| Formula | Space group | System | Theory | Remark | Result |
|---|---|---|---|---|---|
| collapsed tetragonal As2Fe2La | - | - | LAK | - | D(E) averaged from about 0.2 eV below to about 0.2 eV above EF 0.621 states/eV per atom |
| Ir-Co-Ni compound IrCo2Ni | #123 | pressurized to 12 GPa | GGA-PBEsol | - | D(E) averaged from about 0.2 eV below to about 0.2 eV above EF 1.448 states/eV per atom; average Fermi velocity 2.687 10⁵ m/s; spin polarisation of the electronic states near the Fermi level -33.36 %; maximum local spin moment 1.536 μB |
| Sr-Sc-Ir compound SrScIr4 | #216 | biaxially strained by +4.5% in the (001) plane | GGA-PBE | - | D(E) averaged from about 0.2 eV below to about 0.2 eV above EF 0.778 states/eV per atom |
| niobium molybdenum oxide NbMoO5 | #38 | - | LAK | doubtful | D(E) averaged from about 0.2 eV below to about 0.2 eV above EF 0.122 states/eV per atom |